formula & space group & system & functional & remark & strain-induced change in total energy [meV/atom] \\
\hline
NbTiGeSi₃ & C2, #5 & -1% uniaxial strain along [100] & r2SCAN & doubtful: it includes the strain energy of another functional's geometry & 3.484 \\